Computed values

compound & space group & system & functional & remark & result & measured \\
\hline
rhombohedral CsZnCl$_3$ & R-3m & - & PW91 & doubtful & directional harmonic mean hole mass ⟨1/m$_h$*⟩⁻¹ 1.205 m₀ & - \\
rhombohedral ordered Ge$_{1.5}$Si$_{1.5}$N$_4$ & R3 & - & vdW-DF2 & doubtful & directional harmonic mean hole mass ⟨1/m$_h$*⟩⁻¹ 1.624 m₀ & - \\
3R-MoSSe & R3m & - & GLLB-SC & - & directional harmonic mean hole mass ⟨1/m$_h$*⟩⁻¹ 0.751 m₀ & - \\
rhombohedral ordered Sn$_{0.2}$Si$_{0.8}$C & R3m & - & GFN1-xTB (tight binding) & - & directional harmonic mean hole mass ⟨1/m$_h$*⟩⁻¹ 1.173 m₀; Voigt–Reuss–Hill shear modulus 121.9 GPa; E$_{VRH}$ 303.9 GPa; elastic tensor component C$_{11}$ 397.1 GPa; elastic tensor component C$_{12}$ 128.8 GPa & - \\
rhombohedral KLaO$_2$ & R-3m & +3.6% (10-10) biaxial strain, out-of-plane dimension fixed & GGA-PBEsol & doubtful & directional harmonic mean hole mass ⟨1/m$_h$*⟩⁻¹ 1.830 m₀ & - \\
monoclinic ordered MoS$_{0.25}$Se$_{1.75}$ & Pm & uniaxial [100] strain of -1% & rVV10 & - & directional harmonic mean hole mass ⟨1/m$_h$*⟩⁻¹ 0.993 m₀; strain energy 1.022 meV per atom; stress along the uniaxial loading direction (positive for tension) -1.568 GPa & - \\
monoclinic SbGa$_4$PAs$_4$ & Cm & - & GGA-PBEsol & doubtful: the gap is so narrow that the bands may be inverted & directional harmonic mean hole mass ⟨1/m$_h$*⟩⁻¹ 0.531 m₀ & - \\
In2GaAlO6 & P-6m2 & on the lattice of Sc2GaAlO6 & mBJ & doubtful & directional harmonic mean hole mass ⟨1/m$_h$*⟩⁻¹ 2.352 m₀ & - \\
orthorhombic strontium selenogallate (SrGa$_2$Se$_4$) & Cccm & - & rSCAN & doubtful & directional harmonic mean hole mass ⟨1/m$_h$*⟩⁻¹ 0.691 m₀ & - \\
cubic rubidium sulfide & - & - & DFT-LDA & - & directional harmonic mean hole mass ⟨1/m$_h$*⟩⁻¹ 3.508 m₀ & - \\
ZrSiC2 & P3m1 & - & DFT-LDA & - & directional harmonic mean hole mass ⟨1/m$_h$*⟩⁻¹ 1.110 m₀ & - \\
wurtzite cadmium selenide & P6$_3$mc & - & GGA-PBE & - & directional harmonic mean hole mass ⟨1/m$_h$*⟩⁻¹ 0.199 m₀ & hole mass 0.6 m_e \\
As2S3 & C2/m & - & r²SCAN+rVV10 & doubtful & directional harmonic mean hole mass ⟨1/m$_h$*⟩⁻¹ 0.528 m₀ & - \\
tetragonal SrAl$_2$ZrO$_6$ & P4/mmm & at p = 4 GPa & GGA-PBE & - & directional harmonic mean hole mass ⟨1/m$_h$*⟩⁻¹ 0.761 m₀ & - \\
Ruddlesden–Popper KLaTiO$_4$ & - & (001) biaxial strain, ε = -0.8% & GGA-PBEsol & doubtful & directional harmonic mean hole mass ⟨1/m$_h$*⟩⁻¹ 3.992 m₀ & - \\
monoclinic GeSiN$_2$O & P2$_1$ & (100) biaxial strain, ε = -0.75% & r2SCAN meta-GGA & doubtful & directional harmonic mean hole mass ⟨1/m$_h$*⟩⁻¹ 1.882 m₀ & - \\
tetragonal chromium(II) oxide (CrO) & P4$_2$/mmc & (001) biaxial strain, ε = +0.8% & GGA-PBEsol & doubtful & directional harmonic mean hole mass ⟨1/m$_h$*⟩⁻¹ 5.810 m₀ & - \\
monoclinic MgZn$_6$O$_7$ & C2/m & uniaxial [010] strain of +1.2% & GGA-PBEsol & doubtful & directional harmonic mean hole mass ⟨1/m$_h$*⟩⁻¹ 1.029 m₀ & - \\
rhombohedral Zn$_3$InGaO$_6$ & R3m & uniaxial [1-100] strain of +2.4% & GGA-PBEsol & - & directional harmonic mean hole mass ⟨1/m$_h$*⟩⁻¹ 0.919 m₀; strain energy 3.018 meV per atom; stress along the uniaxial loading direction (positive for tension) 3.469 GPa & - \\
NaRb3H4 & C2 & - & GGA-PBE & doubtful & directional harmonic mean hole mass ⟨1/m$_h$*⟩⁻¹ 1.753 m₀ & - \\
tetragonal CsInCl$_4$ & P4$_2$/nmc & (001) biaxial strain, ε = -1.5% & GGA-PBEsol & doubtful & directional harmonic mean hole mass ⟨1/m$_h$*⟩⁻¹ 1.764 m₀ & - \\
ZrSnGeSi3N8 & R3m & - & DFT-LDA & - & directional harmonic mean hole mass ⟨1/m$_h$*⟩⁻¹ 0.548 m₀ & - \\
In2GaAl3P6 & Cm & - & GGA-PBEsol & - & directional harmonic mean hole mass ⟨1/m$_h$*⟩⁻¹ 0.254 m₀ & - \\
orthorhombic Rb$_2$Pd$_3$Te$_4$ & Fddd & - & LAK & - & directional harmonic mean hole mass ⟨1/m$_h$*⟩⁻¹ 0.712 m₀ & - \\